First-principles data

UAu2Al2(110) surface (space group Cmme), 4.3 Å thick layer / r2SCAN meta-GGA (remark: not the ground state) / magnetization M: 0.68 μB per atom
Sr4CdCuP2As2 (space group Cm) / DFT (PBEsol) / average volume per atom: 26.3 A^3/atom
ilmenite-type CuVO3 (space group R-3), Pb_{V}, 1 in every 8 substituted / HSE06 hybrid DFT (remark: doubtful: it includes the strain energy of another functional's geometry) / substitutional energy: 5.83 eV
In7GaAs7Sb (space group Cm), neutral In_{As} (site 5 of 5), vs. pure elements, 32 atoms/cell / r²SCAN+D3(BJ)-ATM (remark: doubtful: it includes the strain energy of another functional's geometry) / E_f: 2.17 eV
Sc5AsSe5 (space group C2/m) / DFT (PBEsol) / average volume per atom: 21.1 A^3/atom
La3Al4Ge2(010) surface (space group C2/m), 4.3 Å thick layer / r2SCAN meta-GGA (remark: doubtful: it includes the strain energy of another functional's geometry) / γ_surf: 1.16 J/m²
Mn6Co5Ni (space group Immm) / HSE06 hybrid DFT (remark: doubtful: the cells may be in different spin or electronic states, so their differences needn't come from the stated change) / density of states within about 0.4 eV of the Fermi energy: 0.661 states/eV per atom / degree of spin polarisation around EF: -64.95 %
Ru2NiCu (space group P2/m) / DFT (PBEsol) / density of states within about 0.4 eV of the Fermi energy: 1.266 states/eV per atom
Sn2Ge5Se2Te5 (space group Cm) / r2SCAN meta-GGA / computed maximum bandgap in the neighbourhood of the Fermi energy: 0.557 eV / computed E_gap (HOMO-LUMO): 0.557 eV
Y2ScZn (space group P4mm), (110) surface, 4.8 Å film / r2SCAN meta-GGA / density of states within about 0.2 eV of the Fermi energy: 1.113 states/eV per atom
Cd6SSe4Te (space group Cm), neutral Cd vacancy (site 5 of 6), 36-atom cell / PBEsol+D3(BJ) / computed maximum bandgap in the neighbourhood of the Fermi energy: 0.661 eV / computed E_gap (HOMO-LUMO): 0.000 eV
YCu2Sb2S2O4 (space group I4/mmm) / HSE06+D3(BJ) / density of states within about 0.4 eV of the Fermi energy: 0.199 states/eV per atom